- interstitial O near the interface of Al2O3 on Al0.25Ga0.75N(0001), 3.8 Å into the amorphous Al2O3 from interface 1, the Ga face, (0001), of Al0.25Ga0.75N against Al2O3, bonded to 2 Al + 1 O at charge 0, bonded to 3 Al at charge -2: HISS (remark: one site in one model; the same calculation in HSE06 missed its lab check) effective correlation energy U (charge -1) -0.61 eV
- N vacancy near the Si3N4/polar-GaN interfaces, 6.0 Å deep in GaN from interface 2, the N-polar (000-1) face of GaN in contact with Si3N4, 4-fold Ga coordinated: r²SCAN (remark: one site in one model; the same calculation in HSE06 missed its lab check) effective correlation energy U (charge +2) 0.02 eV, effective correlation energy U (charge +1) 2.39 eV, effective correlation energy U (charge 0) 0.17 eV
- Mo on Al's site near the interface of amorphous Al2O3 on amorphous InGa3Zn2O8, 0.0 Å into the amorphous InGa3Zn2O8 from interface 1, at a site bonded to 5 O: HSE06 (remark: one site in one model) effective correlation energy U (charge +2) 1.18 eV
- oxygen interstitial near the heterointerface of an amorphous HfO2 film on amorphous SiO2, located 1.3 Å inside the amorphous HfO2 layer from interface 1, coordinated by 3 Hf at charge +1 and by 1 Hf + 1 Si at charge -2: HSE06 (remark: one site in one model; includes a wider rearrangement of the stack; the defect moves or rebonds away from this site; not converged with the cell's size; its depth differs with its charge; this method missed its lab check) effective correlation energy U (charge 0) 1.76 eV, effective correlation energy U (charge -1) -1.06 eV
- oxygen interstitial near the heterointerface of an amorphous SiO2 film on amorphous InGaZnO4, 4.7 Å into amorphous InGaZnO4 from interface 1, bonded to 1 Ga + 1 In + 1 O at charge +2 and to 2 Ga + 2 In at charge -2: r²SCAN (remark: one site in one model; includes a wider rearrangement of the stack; the defect moves or rebonds away from this site; not converged with the cell's size; its depth differs with its charge; the same calculation in HSE06 missed its lab check) effective correlation energy U (charge 0) 1.21 eV
- oxygen interstitial near the heterointerface of an amorphous Al2O3 film on amorphous SiO2, located 3.4 Å inside the amorphous Al2O3 layer from interface 1, coordinated by 1 O + 1 Si at charge +1 and by 2 Si at charge -2: TASK (remark: one site in one model; the defect moves or rebonds away from this site; its depth differs with its charge; the same calculation in HSE06 missed its lab check) effective correlation energy U (charge 0) 1.64 eV
- O_i near the SiO2/4H-SiC interface on the polar c-plane faces, interface 1 of SiO2 on Si-face 4H-SiC (0001), 0.3 Å into the 4H-SiC, coordinated by 1 C and 1 Si in charge state 0 and by 4 Si in charge state -2: TASK (remark: one site in one model; its depth differs with its charge; the same calculation in HSE06 missed its lab check) effective correlation energy U (charge -1) -5.10 eV
- O_i in amorphous InGaZnO4 generated with a cooling rate of 270 K/ps, at a site where it rests at charge 0 as a peroxide ion, with O bonded to Zn at 2.01 Å, Zn at 2.05 Å, In at 2.34 Å, and O bonded to Zn at 2.06 Å, Ga at 2.14 Å: HSE06 (remark: a learned potential made the glass; not checked against measurements, and a related check on crystals missed; a single hole may be bound too weakly; one site in one model; includes a lasting rearrangement of the glass; a lower form of another sort isn't counted) effective correlation energy U -0.97 eV
- interstitial H near the GeO2/Ge(001) interface, 0.3 Å from interface 2 in a-GeO2, bonded to 1 O for q = +1 and to 1 O for q = -1: TASK (remark: one site in one model; includes a wider rearrangement of the stack; the H stays a proton, with its electrons on the stack's own atoms; the same calculation in HSE06 missed its lab check) effective correlation energy U (charge 0) -0.20 eV
- N replacing O near the interface of an amorphous HfO2 layer on amorphous InGaZn4O7, layer: amorphous HfO2, distance from interface 2: 0.7 Å, bonded atoms: 3 Hf: r²SCAN (remark: one site in one model; includes a wider rearrangement of the stack; not converged with the cell's size; its depth differs with its charge; the same calculation in HSE06 missed its lab check) effective correlation energy U (charge +2) -0.36 eV
- near-interfacial O vacancy in the am-Al2O3/ZnO(11-20) heterostructure, layer: amorphous Al2O3, distance from interface 2: 4.2 Å, bonded atoms: 3 Al: HISS (remark: one site in one model; not converged with the cell's size; a lower structure may be missing; the same calculation in HSE06 missed its lab check) effective correlation energy U (charge +1) -2.83 eV
- oxygen vacancy (V_O) close to the interface between amorphous La2O3 and amorphous HfO2, layer: amorphous La2O3, distance from interface 1: 4.9 Å, bonded atoms: 4 La: TASK (remark: one site in one model; the same calculation in HSE06 missed its lab check) effective correlation energy U (charge -1) 0.36 eV
- interstitial H near the interface of Al2SiO5 on GaN(0001), 0.3 Å into the GaN from interface 2, the N face, (000-1), of GaN against Al2SiO5, bonded to 1 N at charge +1, bonded to 1 Si at charge -1: r²SCAN (remark: one site in one model; the H stays a proton, with its electrons on the stack's own atoms; the same calculation in HSE06 missed its lab check) effective correlation energy U (charge 0) -1.33 eV
- oxygen vacancy (V_O) close to the interface between amorphous ZrO2 and amorphous SiO2, layer: amorphous ZrO2, distance from interface 2: 2.0 Å, bonded atoms: 3 Zr: HSE06 (remark: one site in one model; not converged with the cell's size; a lower structure may be missing; this method missed its lab check) effective correlation energy U (charge +1) -0.47 eV
- Ga on As's site near the interface of HfO2 on GaAs(110), 3.1 Å into the GaAs from interface 1, the upper (110) face of GaAs against HfO2, at a site bonded to 4 Ga: HISS (remark: one site in one model; the same calculation in HSE06 missed its lab check) effective correlation energy U (charge 0) 0.80 eV, effective correlation energy U (charge -1) -0.29 eV
- interstitial O near the interface of amorphous HfO2 on amorphous Al2O3, 1.5 Å into the amorphous Al2O3 from interface 1, bonded to 2 O at charge +2, bonded to 2 Al + 1 Hf at charge -2: HSE06 (remark: one site in one model; not converged with the cell's size; this method missed its lab check) effective correlation energy U (charge 0) 2.70 eV, effective correlation energy U (charge -1) -1.50 eV
- Si vacancy close to the Si(001)/SiO2 interface in model no. 3, d = 3.4 Å into Si from interface 1, 4 bonded Si neighbours: TASK (remark: one site in one model; a nearby site is lower; a lower state of another sort isn't counted; includes a wider rearrangement of the stack; the same calculation in HSE06 missed its lab check) effective correlation energy U (charge -1) 0.47 eV
- germanium vacancy close to the Ge(001)/SiO2 interface, d = 7.7 Å into Ge from interface 1, 4 bonded Ge neighbours: HISS (remark: one site in one model; not converged with the cell's size; the same calculation in HSE06 missed its lab check) effective correlation energy U (charge 0) 0.16 eV, effective correlation energy U (charge -1) 0.31 eV, effective correlation energy U (charge -2) 0.37 eV, effective correlation energy U (charge -3) 0.38 eV
- O vacancy near the interface of HfO2/SiO2 on the Si(001) substrate, interface 3 (2nd SiO2/HfO2) + 0.9 Å into a-HfO2, site bonded to 2 Hf plus 1 Si: HISS (remark: one site in one model; includes a wider rearrangement of the stack; its rebonding leaves an atom further out short of a bond; not converged with the cell's size; a lower structure may be missing; the same calculation in HSE06 missed its lab check) effective correlation energy U (charge +1) -2.01 eV
- O at an interstitial site near the interface between HfO2/SiO2 and strained Si0.5Ge0.5(001) (in-plane lattice parameter of Si), 0.1 Å into amorphous SiO2 from interface 1, the upper Si0.5Ge0.5(001) face against SiO2, bonded to 2 Si at charge 0 and to 2 Si at charge -2: HSE06 (remark: one site in one model; the defect moves or rebonds away from this site; not converged with the cell's size; this method missed its lab check) effective correlation energy U (charge -1) -0.91 eV
- interstitial nitrogen near the interface of SiO2 on Si3N4, z = 1.2 Å into a-SiO2 (z = 0 at interface 1), nearest bonded atoms 1 N at q = +3 and 3 Si at q = -3: TASK (remark: one site in one model; includes a wider rearrangement of the stack; the defect moves or rebonds away from this site; not converged with the cell's size; its depth differs with its charge; the same calculation in HSE06 missed its lab check) effective correlation energy U (charge -2) -1.97 eV
- interstitial C near the interface of Al2O3 on 4H-SiC(0001), 3.1 Å into the amorphous Al2O3 from interface 1, the Si face, (0001), of 4H-SiC against Al2O3, bonded to 1 Al + 2 O at charge +2, bonded to 4 Al at charge -4: HSE06 (remark: one site in one model; includes a wider rearrangement of the stack; the defect moves or rebonds away from this site; its depth differs with its charge; this method missed its lab check) effective correlation energy U (charge -2) -0.71 eV
- a Si vacancy near the interface of Si4O5N2 on Si(001), 0.6 Å into the Si from interface 2, at a site bonded to 2 O + 2 Si: HSE06 (remark: one site in one model; a nearby site is lower; a lower state of another sort isn't counted; the defect moves or rebonds away from this site; includes a wider rearrangement of the stack; the carrier is trapped on other atoms nearby; its rebonding leaves an atom further out short of a bond; this method missed its lab check) effective correlation energy U (charge 0) 1.60 eV
- interstitial O in a non-crystalline In-Ga-Zn mixed oxide (In:Ga:Zn = 1:2:1 by moles of metal), at a site where it rests at charge 0 as a peroxide ion, with O bonded to In at 2.11 Å, Zn at 2.11 Å, and O bonded to Ga at 1.85 Å, In at 2.32 Å: HSE06 (remark: a learned potential made the glass; not checked against measurements, and a related check on crystals missed; a single hole may be bound too weakly; one site in one model) effective correlation energy U -0.31 eV
- self-trapped holes (a peroxide at charge +2) in amorphous Ga-Zn oxide (Ga:Zn = 1:5), residing within a few Å of oxygen at the upper edge of the valence band, initially 1.90, 1.98, 1.98 and 2.01 Å from its bonded zinc atoms: HSE06 (relaxed in HSE06) (remark: a learned potential made the glass; not checked against measurements, and a related check on crystals missed; one site in one model; includes a lasting rearrangement of the glass) effective correlation energy U -0.65 eV
- V_Ge near the SiO2/Si0.5Ge0.5(001) interface with Si0.5Ge0.5 coherently strained to Si, depth in Si0.5Ge0.5 = 9.0 Å relative to interface 2, first-shell neighbours 2×Ge, 2×Si: HSE06 (remark: one site in one model; a nearby site is lower; a lower state of another sort isn't counted; not converged with the cell's size; this method missed its lab check) effective correlation energy U (charge 0) 0.47 eV, effective correlation energy U (charge -1) 0.22 eV
- single indium vacancy near the interface of fully strained In0.5Ga0.5As on (001)-oriented InP, 3.7 Å into the InP from interface 1, site bonded to 4 P: TASK (remark: one site in one model; the defect moves or rebonds away from this site; not converged with the cell's size; the same calculation in HSE06 missed its lab check) effective correlation energy U (charge 0) 0.14 eV, effective correlation energy U (charge -1) -0.65 eV, effective correlation energy U (charge -2) 0.37 eV
- interstitial O2 in amorphous In-Zn-O (In:Zn = 1:3), mean over near-void sites: HISS (remark: a learned potential made the glass; not checked against measurements, and a related check on crystals missed) effective correlation energy U 0.54 eV
- interstitial O near the interface of Hf0.5Zr0.5O2/SiO2 on Si(001), 0.6 Å into the Si from interface 1, the upper (001) face of Si against SiO2, bonded to 2 Si at charge 0, bonded to 2 Si at charge -2: HSE06 (remark: one site in one model; its rebonding leaves an atom further out short of a bond; the defect moves or rebonds away from this site; not converged with the cell's size; its depth differs with its charge; this method missed its lab check) effective correlation energy U (charge -1) -0.91 eV
- a Ga vacancy near the interface of SiO2 on the polar faces of GaN, 3.9 Å into the GaN from interface 2, the N face, (000-1), of GaN against SiO2, at a site bonded to 4 N: HISS (remark: one site in one model; the defect moves or rebonds away from this site; not converged with the cell's size; the same calculation in HSE06 missed its lab check) effective correlation energy U (charge +1) -1.61 eV
- interstitial O2 in amorphous In-Ga-O (In:Ga = 1:5), mean over near-void sites: HSE06 (remark: a learned potential made the glass; not checked against measurements, and a related check on crystals missed) effective correlation energy U 0.37 eV
- N-on-O substitution near the SiO2/polar Al0.25Ga0.75N interfaces, 2.5 Å into amorphous SiO2 from interface 2 (N face, (000-1), of Al0.25Ga0.75N), site bonded to 2 Si: HISS (remark: one site in one model; includes a wider rearrangement of the stack; not converged with the cell's size; the same calculation in HSE06 missed its lab check) effective correlation energy U (charge +2) 0.83 eV, effective correlation energy U (charge +1) 0.37 eV